Simulation summary

Compound; Symmetry; Theory; Compression modulus [GPa]
YFeGe; I4/mmm, #139; SevenNet-l3i5 (machine-learned potential); 89
Ta2V; P4/mmm, #123; DFT-HSE06; 200
Mo2RhCo; Pmmm, #47; DFT-PBEsol; 289
SrCo5P2; Immm; DFT-PBEsol; 162